DFT results

compound & case & theory & remark & result \\
\hline
amorphous InGaZnO$_{4}$ with a low mass density of 5.24 g cm⁻³ & Ga atom (with a share of the trapped electrons; neighbours O at 1.84, 2.00 and 2.08 Å; nearest metal Zn at 2.75 Å; 1.44 Å from the defect) at an O vacancy (charge 0; the missing O was bonded to 1 Ga and 2 Zn; nearest metals Ga at 1.4 Å, Zn at 1.6 Å, Zn at 2.4 Å, Zn at 3.2 Å and In at 3.5 Å) & DFT-r2SCAN & not checked against measurements; a learned potential made the glass; with the core hole its sign may differ & Ga 1s binding energy shift in the initial-state approximation, relative to the Ga mean in the pristine film 0.29 eV; Ga 1s BE shift (initial state only, same atom, defective minus pristine) 0.10 eV \\
α-cristobalite SiO2(101) with 4.9 single silanols per nm² & band of the antisymmetric In-C stretch of CH3 bonded to In (one mode per cell) at the reacting site after the step O-H* + InMe3 → O-InMe2* + CH4, 1.6 nm² cell & rev-vdW-DF2 & such values missed their lab check in r2SCAN+rVV10; the product may have lower forms & band position (harmonic approximation) 519 1/cm \\